Calculated properties

formula & space group & case & theory & remark & interaction energy of the pair (negative for attraction) [eV] \\
\hline
BaNb6ZnO9 & No. 24 & far configuration & HSE06 & doubtful: it includes the strain energy of another functional's geometry & 0.327 \\
CdIn5Ga2As6Sb2 & No. 8 & far configuration & r2SCAN+D3(BJ)-ATM+SOC & doubtful: it includes the strain energy of another functional's geometry & 0.060 \\
Ga12Al9Ge2P19 & No. 143 & far configuration & PET-OMat-S (machine-learned potential) & - & 0.156 \\
Pd9Te16N2 & No. 1 & intermediate pair configuration & rev-vdW-DF2 & doubtful: it includes the strain energy of another functional's geometry & -0.046 \\
Rb4Ag2As2SeS7 & P1 & close pair & r2SCAN & - & -0.012 \\
Hf15B3C2N10 & No. 12 & two dopants in close proximity & HSE12s & doubtful: it includes the strain energy of another functional's geometry & 0.100 \\
Ba7LaBi2Se4 & P1 & far pair & PET-OMAD-S (machine-learned potential) & - & -0.122 \\
Ag4In2B2PSe7 & No. 1 & far configuration & r2SCAN & - & -0.061 \\
Nb2Sn4S6Se5Cl & No. 8 & two dopants in close proximity & HSE06+D3(BJ) & doubtful: it includes the strain energy of another functional's geometry & -0.296 \\
CdGa6N2P5 & No. 5 & intermediate pair configuration & r2SCAN+D3(BJ)-ATM & doubtful: it includes the strain energy of another functional's geometry & -0.174 \\
Y9AgPd5Cu3 & No. 8 & two dopants in close proximity & HSE06 & doubtful: it includes the strain energy of another functional's geometry & 0.005 \\
Mg5PbNb2Ir8 & No. 42 & two dopants in close proximity & PET-OMAD-S (machine-learned potential) & - & 0.441 \\
Ga11GeSe6S6 & No. 157 & two dopants in close proximity & r2SCAN+D3(BJ) & doubtful: the reference from which the result counts may be unsound & -1.065 \\
Ti5MoSe8 & P1 & far pair & SevenNet-0 (machine-learned potential) & - & 0.010 \\
Zr2Co12GaSi6 & P1 & middle pair & r2SCAN+SOC & doubtful: it includes the strain energy of another functional's geometry & 0.748 \\
Pd6Se7Cl & No. 6 & two dopants in close proximity & HISS & doubtful: it includes the strain energy of another functional's geometry & 0.115 \\
Mg7CdRh4 & C2 & middle pair & HSE06 & doubtful: it includes the strain energy of another functional's geometry & 0.025 \\
Sn3InGe11C3 & No. 1 & two dopants in close proximity & PBEsol & doubtful: the cells may differ in a second way, such as a distortion that only some of them made, so their differences needn't come from the stated change & -1.405 \\
Nb7AlB6 & No. 5 & intermediate pair configuration & HSE06 & doubtful: it includes the strain energy of another functional's geometry & -0.638 \\
Ta3Mo3S5NSe6 & - & 2D sheet, two dopants in close proximity & r2SCAN & doubtful: the reference from which the result counts may be unsound & -0.768 \\
Sr2Cu7AgAs4 & Pm & middle pair & SevenNet-l3i5 (machine-learned potential) & - & -0.072 \\
Zn11CdS2Se10 & No. 1 & intermediate pair configuration & PBEsol & doubtful: the reference from which the result counts may be unsound & -0.096 \\
Zn10S2TeSe7 & No. 5 & intermediate pair configuration & r2SCAN & doubtful: the cell, or its vacuum, may be too small for this result & -0.022 \\
Ag8PdZnAl2 & No. 107 & far configuration & HSE06 & doubtful: it includes the strain energy of another functional's geometry & 0.156 \\
SrHf14Si9 & No. 1 & far configuration & HSE06 & doubtful: it includes the strain energy of another functional's geometry & 0.986 \\
LiW15 & No. 166 & two dopants in close proximity & r2SCAN+SOC & doubtful: it includes the strain energy of another functional's geometry & 0.098 \\
Ba4Mg2AsO5 & No. 1 & intermediate pair configuration & HSE06 & doubtful: it includes the strain energy of another functional's geometry & -2.550 \\
ZrRu17 & No. 12 & intermediate pair configuration & PBEsol & doubtful & -0.166 \\
Sc4ZnPt7 & No. 44 & intermediate pair configuration & rev-vdW-DF2 & doubtful: it includes the strain energy of another functional's geometry & 0.494 \\
Mg2Cr2Fe4B7C & No. 12 & far configuration & r2SCAN & doubtful: it includes the strain energy of another functional's geometry & 0.245 \\
Ta6VMo5C2N6 & Cm & close pair & r2SCAN & doubtful: the reference from which the result counts may be unsound & -0.742 \\
Mg7AgSi4 & No. 8 & intermediate pair configuration & r2SCAN+rVV10 & doubtful: it includes the strain energy of another functional's geometry & 0.577 \\